Computed values

* Sn(acac)2 adsorbed on hydroxylated α-Al2O3(0001), with 15.3 bridging OH per nm², coverage 0.73 per nm², intact: r2SCAN+rVV10 shortest Sn(adsorbate)-O(surface) bond length 2.58 Å, closest H···O hydrogen-bonding contact, surface O-H as donor 1.89 Å, largest change in Sn–O bond distance upon adsorption 0.076 Å, largest change in C–O bond distance upon adsorption 0.011 Å